{"compound": "an O vacancy near the interface of orthorhombic Hf0.5Zr0.5O2(100) on amorphous Al2O3", "system": "2.1 Å into the orthorhombic Hf0.5Zr0.5O2 from interface 2, at a site bonded to 1 Hf + 2 Zr", "method": "HSE06", "remark": "one site in one model; this method missed its lab check", "trap level Et(+2/+1) referenced to EV of orthorhombic Hf0.5Zr0.5O2 [eV]": 3.57, "(+2/+1) CTL below the CBM of orthorhombic Hf0.5Zr0.5O2 [eV]": 2.00, "E(+2/+1) − EV, with EV of amorphous Al2O3 [eV]": 3.05, "(+2/+1) charge transition level below the CBM of amorphous Al2O3 [eV]": 2.39, "trap level Et(+1/0) referenced to EV of orthorhombic Hf0.5Zr0.5O2 [eV]": 3.93, "(+1/0) CTL below the CBM of orthorhombic Hf0.5Zr0.5O2 [eV]": 1.63}